Simulation summary

| formula | symmetry | theory | result |
|---|---|---|---|
| CaAg2Au4 | I4/mmm, No. 139 | r²SCAN | B0 102 GPa |
| TiPd6In5 | Cmmm, No. 65 | r²SCAN | mean atoms-in-molecules (AIM) basin volume for Ti 10.3 Å³; mean atoms-in-molecules (AIM) basin volume for Pd 18.8 Å³; mean atoms-in-molecules (AIM) basin volume for In 16.5 Å³ |
| BiInS | C2/m, No. 12 | r²SCAN+rVV10 shifted to the HSE06 gap | refractive index in the long-wavelength limit 3.26; high-frequency relative permittivity 10.6; n at 589 nm 3.78; long-wavelength birefringence 0.307; birefringence at a wavelength of 589 nm 0.390; direct absorption edge (α = 1 μm⁻¹) 1.03 eV |
| Ca2YW2O8(AsO4) | I41/a, No. 88 | r²SCAN | calculated bandgap energy 4.34 eV |
| Mg3RuRh2Sn3 | P-62m, No. 189 | r²SCAN | mean atoms-in-molecules (AIM) basin volume for Mg 5.9 Å³; mean atoms-in-molecules (AIM) basin volume for Ru 22.2 Å³; mean atoms-in-molecules (AIM) basin volume for Rh 26.5 Å³; mean atoms-in-molecules (AIM) basin volume for Sn 22.7 Å³ |
| C11H11ClN2Sn | P-1 | r²SCAN+rVV10 | stiffness coefficient c44 11.2 GPa; stiffness coefficient c55 3.8 GPa; stiffness coefficient c66 5.0 GPa; stiffness coefficient c14 1.1 GPa; stiffness coefficient c15 -0.3 GPa; stiffness coefficient c16 0.7 GPa |
| Cr4ZnAlC2 | P-6m2, No. 187 | r²SCAN | largest sphere-integrated spin magnetic moment 1.46 Bohr magnetons; energy change from the most favourable altermagnetic order to the most favourable competing order -62 meV per magnetic atom |
| Rb3AuPo | P63/m | r²SCAN+rVV10 | mean atoms-in-molecules (AIM) basin volume for Rb 33.7 Å³; mean atoms-in-molecules (AIM) basin volume for Au 41.3 Å³; mean atoms-in-molecules (AIM) basin volume for Po 73.0 Å³ |
| Ba2IrSi | R3m, No. 160 | r²SCAN+rVV10 | reflectance at 450 nm 41 %; reflectance at 550 nm 46 %; reflectance at 633 nm 46 %; reflectance at 650 nm 46 % |
| CaMg3Ga2 | Immm | r²SCAN | shortest Ga–Ga distance 2.48 Å; nearest-neighbour Mg–Ga distance 2.73 Å; nearest-neighbour Ca–Ga distance 3.16 Å |
| HNO3 | P21/c | r²SCAN+rVV10 shifted to the HSE06 gap | refractive index in the long-wavelength limit 1.62; high-frequency relative permittivity 2.61; n at 589 nm 1.64; long-wavelength birefringence 0.164; birefringence at a wavelength of 589 nm 0.171; Abbe value 42 |
| SiO2 | Ibam | r²SCAN | mean atoms-in-molecules (AIM) basin volume for Si 2.7 Å³; mean atoms-in-molecules (AIM) basin volume for O 18.0 Å³ |